Calculated properties

* uncovered (110) face of tantalum, C atom (in C5H5; bonded to H and 2 C, and to Ta of the surface) of the adsorbed product of the step RuCp2 → Ru(C5H5)* + C5H5*, adsorbate coverage of 0.81 per nm²: PBEsol ΔSCF on r2SCAN+rVV10 geometries (remark: its lab check passed, but had no case like this; the product may have lower forms) C 1s core-level binding energy relative to EF (calibrated against one experimental peak) 284.02 eV
* HF2⁻ attack on Si(OH)F2-OH in aqueous solution with Si–O bond cleavage, 1 M etchant, 3 more waters treated explicitly, associative channel: LC-ωPBE-D3(BJ)/SMD//B3LYP-D4 (remark: this method missed its lab check) relative Gibbs energy of the pre-reactive complex (25 °C, separated reactants as zero) 3.4 kJ mol⁻¹, ΔG of the first intermediate (adduct) vs. separated reactants at 25 °C -1.3 kJ mol⁻¹, ΔG‡ of TS2 (2 H transfers) measured from the separated reactants at 25 °C 21.3 kJ mol⁻¹, G(INT2, adduct) − G(separated reactants) at 25 °C 15.0 kJ mol⁻¹, Gibbs energy of the third reaction intermediate (adduct) minus the summed Gibbs energies of the individual reactants at 25 °C 15.3 kJ mol⁻¹
* gaseous Ga(OiPr)2, name: diisopropoxogallium: binary-encounter-Bethe (BEB) theory on G0W0 levels//ωB97X-D3(BJ) (remark: not checked against measurements) k_ion (Maxwellian electrons, kBT = 2 eV) 5.7e-16 m³/s, k_ion (Maxwellian electrons, kBT = 3 eV) 4.5e-15 m³/s, k_ion (Maxwellian electrons, kBT = 5 eV) 3e-14 m³/s, k_ion (Maxwellian electrons, kBT = 10 eV) 1.6e-13 m³/s
* HfF4(100) surface, ligand transfer F* + Zn(CH3)2 → CH3* + ZnF(CH3), which hands CH3 to a top Hf atom (originally bonded to 6 F), cell area 1.52 nm²: RPBE//r2SCAN+rVV10 (remark: not checked against measurements) reactant adsorption energy before reaction (negative means binding) 0.28 eV, ΔE (separated reactants → separated products) 1.26 eV, final-state energy before desorption, relative to the separated reactants 0.53 eV, energy change on desorption of the gaseous product 0.73 eV
* V2N in P-31m, dissolved Mo, rich limits set by the pure elements or spontaneous vacancies, ignoring other compounds: RPBE on r2SCAN geometries (remark: not checked against measurements) Q_int (equilibrium, V-rich, from the most stable site) 6.24 eV, Q_int (equilibrium, N-rich, from the most stable site) 7.51 eV
* wurtzite gallium mononitride in P63mc, vacancy-Al pair (V_Ga–Al_Ga), total magnetic moment 1 μB for q = -2 and 0 μB for q = -3: HSE06 (remark: such values missed their lab check) FWHM at 0 K of the luminescence from hole capture by a centre of charge -3 0.37 eV
* zinc-blende CdTe in F-43m, Y on Cd's site, in the growth that favours it most, with chemical potentials relative to the elements of -2.67 eV for Y and 0 eV for Cd: r2SCAN+rVV10 with HSE06 band edges (remark: not checked against measurements) formation energy at the VBM for charge state +1 -0.01 eV, ΔHf (EF = E_VBM + Eg/2) 0.78 eV
* interstitial H near the interface of Al2O3 on In0.5Ga0.5As(110), 8.0 Å into the In0.5Ga0.5As from interface 2, the lower (110) face of In0.5Ga0.5As against Al2O3, bonded to 1 As at charge +1, bonded to 1 Ga at charge -1, Fermi level at the VBM of In0.5Ga0.5As, against H2 molecules: r²SCAN (remark: one site in one model; not checked against measurements) defect formation energy E_f for q = +1 0.85 eV, defect formation energy E_f for q = 0 1.64 eV, defect formation energy E_f for q = -1 1.83 eV
* diamond cubic elemental silicon in Fd-3m, Sn-N pair (Sn_Si–N_Si), total magnetic moment 1 μB for q = 0 and 0 μB for q = -1: HISS ΔQ (0/-1) 2.61 amu^½ Å, maximum ionic displacement between the 0 and -1 charge states 0.26 Å
* W(100) with subsurface interstitial O, energetically most favourable site up to 2.15 Å into the slab, at 1.2 O atoms per square nanometre: rev-vdW-DF2 O height above the topmost atoms of the clean surface -2.75 Å, nearest-neighbor O–W distance 2.01 Å, AIM atomic charge q_O -1.26 e
* missing O atom at the (010) 180° domain wall of ferroelectric orthorhombic ZrO2 (space group Pca2₁), tetragonal motif maintained across the boundary, polar layers not offset, defect with charge 0 at (0.25, 0.25, 0.25) in the paraelectric parent cell, O site in 4-fold coordination, 54 Å² of boundary per defect, boundary motion via O ions shifting inside their own cation tetrahedra: r2SCAN on r2SCAN+rVV10 geometries (remark: not checked against measurements) barrier to the wall stepping through the defect in the more favorable direction 0.137 eV, ΔE‡ of the domain-wall step through the defect, harder direction 0.137 eV, overall activation energy for the domain wall to cross the defect, easier direction 0.168 eV, overall barrier to wall passage through the defect, higher-barrier direction 0.170 eV, clean-wall barrier for an equal wall area 0.056 eV
* surface step HCOOH* + F* → HCOO* + HF* on an Ru(0001) slab carrying 11.8 preadsorbed F atoms per nm², A = 1.02 nm²: harmonic transition-state theory on r2SCAN+rVV10//rev-vdW-DF2 (remark: the same calculation in rev-vdW-DF2 missed its lab check on clean surfaces' barriers; only an estimate, as no saddle converged) log10 of the forward reaction rate per site in s⁻¹ at unit coverages and 200 °C 4.9, log10 of the forward reaction rate per site in s⁻¹ at unit coverages and 300 °C 6.2, log10 of the forward reaction rate per site in s⁻¹ at unit coverages and 400 °C 7.2
* O vacancy close to the GaAs(110)/HfO2 interface, 0.8 Å into the amorphous HfO2 from interface 1, the upper (110) face of GaAs against HfO2, at a site bonded to 1 Ga + 2 Hf: r²SCAN (remark: one site in one model; the glass itself may hold the carrier; not converged with the cell's size; the same calculation in HSE06 missed its lab check) E(0/-2) − EV, with EV of GaAs 0.83 eV
* Si dangling bond (backed by three O) near the interface of SiO2 on Si(001) under 1.5% biaxial compression, 3.6 Å into the amorphous SiO2 from interface 2, total charge 0, reaction: Si• + H2 → Si-H + H: HSE06 (remark: one path at one site in one model; an end point may not be fully relaxed; this method missed its lab check) forward barrier height 0.46 eV, reverse energy barrier 0.17 eV, ΔE_rxn 0.30 eV
* Hf0.5Zr0.5O2 on SiO2 (both amorphous), Hf atom (bonded to 6 O at 1.97 to 2.51 Å; 2.6 Å from the defect's centre; 0.7 Å into the amorphous Hf0.5Zr0.5O2 from the interface) at an O vacancy (charge +2; 2.7 Å into the amorphous Hf0.5Zr0.5O2 from the interface) in a stack: HSE06 ΔSCF (remark: atoms' shifts narrowly missed their lab check; one small model of the interface; includes a wider rearrangement of the stack; atoms move off their sites; the frozen core made Hf's shifts 21% too large in test molecules) Hf 4f binding energy shift with respect to the same atom without the defect 1.03 eV
* Ge(100)-(2×1) surface made up of H–Ge–Ge–SH dimers with all SH groups on one side of the row, band of the torsion of SH bonded to Ge (one mode per cell) at the reacting site after the step S-H* + Hf(NMe2)4 → S-Hf(NMe2)3* + HNMe2, simulation cell of 1.3 nm²: r2SCAN+rVV10 (remark: not checked against measurements; the product may have lower forms) surface-normal component of the infrared intensity per cell 2.6 km/mol
* cobalt disilicide in Fm-3m, Ir diffusing by the vacancy mechanism, starting pair Ir_Si–V_Si, lowest pair with Ir at Co's site, elemental or spontaneous-vacancy rich limits, no competing compounds: optB86b-vdW on r2SCAN geometries (remark: the same calculation in r2SCAN missed its lab check; an upper bound; a lower path may be missing; diffusion in real samples may be far faster) activation energy for diffusion including vacancy formation in the cobalt-rich limit 3.11 eV, activation energy for diffusion including vacancy formation in the silicon-rich limit 3.78 eV
* chlorinated α-Al2O3(0001), with 5.1 terminal Cl and 5.1 bridging OH per nm², etch step *AlCl + *OH + HF(g) → *AlCl-F + H2O(g) (HF turning OH into H2O), 1.37 nm² cell: RPBE//r2SCAN+rVV10 (remark: not checked against measurements) E_ads of the reactant (negative if bound) -0.05 eV, ΔE_rxn with reactants and products at infinite separation -0.34 eV
* gaseous Zr(OtBu)2, name: bis(tert-butoxo)zirconium: binary-encounter-Bethe (BEB) theory on Hartree-Fock orbitals with an ωB97M-V threshold (remark: not checked against measurements; spin-contaminated) total ionization cross section at an incident electron energy of 8 eV 1.50 Å², total ionization cross section at an incident electron energy of 10 eV 2.58 Å², total ionization cross section at an incident electron energy of 12 eV 3.42 Å², total ionization cross section at an incident electron energy of 15 eV 5.55 Å²
* gallium zinc oxide (amorphous, 5 Ga per 1 Zn), Ga atom (bonded to 5 O; 3.47 Å from the defect) at an O vacancy with one H 2.9 Å away (charge -1; as H on metal; the missing O was bonded to 3 Ga; the metals nearest to the vacant site are Ga at 1.5 Å, Ga at 1.6 Å, Ga at 2.1 Å, Ga at 3.1 Å and Ga at 3.5 Å): HSE06 on r2SCAN geometries (remark: such values missed their lab check; a learned potential made the glass; metals trap two of the electrons) ⁷¹Ga QCC (C_Q) 22.0 MHz
* zinc-blende Ge0.5Si0.5 in F-43m, Sr incorporated on the Si sublattice (Sr_Si), ordered host, q = 0, Sr relaxes off-site to an interstitial-like position next to a vacancy, n_def = 1 × 10²⁰ cm⁻³: r2SCAN + T-matrix and Boltzmann transport (remark: this method missed its lab check; rough, as its electronic state depends on the k-points; the real, disordered material conducts heat much less well; rough, as an atom is too loosely held to be harmonic; sensitive to a small gap between the defect's levels) ⟨τph-def⁻¹⟩ at 0.5 THz (mass difference only) 0.0067 ns⁻¹, ⟨τph-def⁻¹⟩ at 1 THz (mass difference only) 0.12 ns⁻¹, ⟨τph-def⁻¹⟩ at 1.5 THz (mass difference only) 0.84 ns⁻¹, ⟨τph-def⁻¹⟩ at 2 THz (mass difference only) 5.0 ns⁻¹, ⟨τph-def⁻¹⟩ at 3 THz (mass difference only) 35 ns⁻¹, ⟨τph-def⁻¹⟩ at 4 THz (mass difference only) 16 ns⁻¹
* the reaction Al(N(CH3)2)2(hfac)* → Al(N(CH3)2)(hfac)* + N(CH3)2* on Al/Cu-terminated η2-CuAl(001) (axes b < c < a), hfac: hexafluoroacetylacetonate: rev-vdW-DF2 (remark: this method missed its lab check) activation energy (Ea) relative to the adsorbed reactant state 0.60 eV, ETS relative to the gas-phase reactant -3.18 eV
* low-cristobalite SiO2(101) (single-silanol coverage: 4.9 nm⁻²), band of the Si-O stretch of OH bonded to Si (mixed with the motion of the slab's own bonds; the lower in wavenumber of 2 such; one mode per cell) at the reacting site after the step O-Hf(C5H5)(NMe2)2* → O-HfH(C5H5)(NMe2)* + MeN=CH2 (earlier: HfCp(NMe2)3 binds at O-H and loses NMe2 as HNMe2), simulation cell of 1.6 nm²: PBEsol (remark: such values missed their lab check in r2SCAN+rVV10; the product may have lower forms) harmonic normal-mode frequency 897 cm⁻¹
* the reaction Al(CH3)3* → Al(CH3)2* + CH3* on Al-terminated θ-CuAl2(001) precovered with 2.2 Me-amd per nm², 1.83 nm² cell, Me-amd: N,N'-dimethylacetamidinate: RPBE//rev-vdW-DF2 (remark: the layer has a lower arrangement that the search missed; the reactant is unbound in this method, so this means little) activation energy (Ea) relative to the adsorbed reactant state 0.43 eV